Crystal  Symmetry  System  Method  Calculated smallest direct gap [eV]  Energy relative to the unstrained cell [meV/atom]  Uniaxial stress, positive in tension [GPa]
InGa2Al3As4Sb2  Cm  +1.5% uniaxial strain along [100]  HISS  1.137  1.879  1.580